Calculated properties

| Formula | Symmetry | Method | Wavelength of the dip in reflectivity [nm] | Minimum reflectance of the dip [%] |
|---|---|---|---|---|
| Sc4C2SbSe | P-6m2 | r2SCAN | 620 | 41 |
| Ca2W2N5 | C2/m | r2SCAN | 510 | 21 |
| Y2Ag3SnS6 | C2/m | r2SCAN | 610 | 24 |
| Ba$_{2}$Mg$_{3}$AuSn$_{4}$ | P-4m2 | r2SCAN | 650 | 42 |
| Sc$_{3}$Ru$_{2}$Sn | P4/mmm | r2SCAN | 420 | 45 |
| SrPtGa2 | Cmcm | r2SCAN | 620 | 56 |
| Nb$_{2}$Ni$_{3}$Cu | P6$_{3}$/mmc | r2SCAN | 420 | 54 |
| Sc3SnC | Pm-3m | r2SCAN | 440 | 40 |
| YZn12 | I4/mmm | r2SCAN | 670 | 60 |
| LaYAsS | R3m | r²SCAN+rVV10 | 730 | 4 |
| Tl$_{2}$Te$_{2}$Se$_{3}$ | C2/m | r²SCAN+rVV10 | 520 | 34 |
| BaGePdSi2 | #107 | r2SCAN | 600 | 45 |